Computed values

ordered HfTa0.5Nb0.5C2 in P2/m, monoclinic / r2SCAN meta-GGA / magnetization M: 0.0 μB/atom
GdCu8Cd3Ge4AsTe4Se11 in Pm / r2SCAN+rVV10 / enthalpy of formation: -0.4 eV atom⁻¹